WC (tungsten monocarbide) (No. 187), Ta$_\text{W}$ by DFT-r2SCAN -> Bader charge of Ta 1.82 e, magnetic moment of Ta 0 μB, relaxation volume 1.9 Å³, shortest Ta-C distance 2.23 Å, shortest Ta-W distance 2.84 Å
clean c-TaN(100) with a distorted structure, surface Ta atom (bonded to 3 N, and to O of the adsorbate; 0.1 Å above the adsorbate-free surface's top heavy atom) beside adsorbed atomic O, coverage 0.65 × 10¹⁴ cm⁻² by r²SCAN on r²SCAN+rVV10 geometries (remark: the thin slab distorts; the surface is metastable, as it has a lower form; a lower magnetic state wasn't used; a bond of the surface opens) -> Bader charge of Ta (ground state) 2.01 e, Bader charge of Ta (with the core hole, counting its charge) 1.66 e
non-crystalline Ta$_2$O$_5$ carrying 4.7 OH per nm² of surface, surface Ta atom (bonded to 5 O, and to Br of the adsorbate; 1.9 Å below the adsorbate-free surface's top heavy atom) beside reacted HBr (split into Br (on Ta) and H (on O)), coverage 0.79 × 10¹⁴ cm⁻² by r²SCAN on r²SCAN+rVV10 geometries (remark: one small patch, and a learned potential made the glass; the surface is metastable, as it has a lower form; other products may be lower) -> Bader charge of Ta (ground state) 2.88 e, Bader charge of Ta (with the core hole, counting its charge) 2.73 e
hydroxylated α-Al2O3(0001), with 15.3 bridging OH per nm², Ta atom (in a molecule with no bond to the surface; bonded to 5 N) of intact adsorbed Ta(NMe2)5, coverage 0.73 per nm² by r²SCAN on r²SCAN+rVV10 geometries -> Bader charge of Ta (ground state) 2.55 e, Bader charge of Ta (with the core hole, counting its charge) 2.25 e, adsorbate's gain of Bader electrons with the core hole (which overstates the charge transfer) 0.05